First-principles data

Within LAK on r2SCAN geometries, bulk GaP (F-43m) in which 3.12% of the gallium sites are occupied by silicon (impurity density 7.7×10²⁰ cm⁻³) (non-SOC calculation, ordered array of neutral impurities, host at its undoped r2SCAN lattice constants) (remark: the same calculation in HSE06 missed its lab check; the sampled k-points may miss some valleys) is found to have an EF − E_VBM of 2.389 eV, an optical m* for n-type carriers of 0.470 m_e and a bare plasma energy of 1.50 eV. α-Ga2O3 (R-3c) doped with H on 2.08% of the O sites (1.3×10²¹ cm⁻³) (non-SOC calculation, ordered array of neutral impurities, host at its undoped r2SCAN lattice constants) was studied in LAK on r2SCAN geometries (remark: the same calculation in HSE06 missed its lab check; the Fermi level is uncertain), where its EF − E_VBM equals 4.901 eV. cubic SrTiO3 (Pm-3m) with La on 6.25% of the Sr sites (1.0×10²¹ cm⁻³) (periodic array of neutral dopants, at the undoped r2SCAN lattice, no spin-orbit coupling) was studied in LAK on r2SCAN geometries (remark: the same calculation in HSE06 missed its lab check; forms that distort the whole host were lower), where its EF − E_VBM equals 2.758 eV, its optical m* for n-type carriers equals 0.782 m_e and its bare plasma energy equals 1.36 eV.